crystal	space group	system	method	remark	result
chalcopyrite CdSnP2	I-42d	+6.75% shear strain between [001] and [100]	MACE-MPA-0 (machine-learned potential)	-	softest optical mode frequency at q = 0 (negative if unstable) 50.94 cm^-1
VZn5	P2/m, monoclinic	keeping the ZrZn5 lattice	HSE06	-	electronic DOS in a window of about ±0.2 eV centered on the Fermi energy 0.304 states/eV per atom
CsGaAsH	P3m1	-	r2SCAN+D4	doubtful	directionally averaged hole effective mass (harmonic mean) 0.232 m_e
GaAl4P3As2	R3m	-	r²SCAN	-	heat of formation -0.66 eV per atom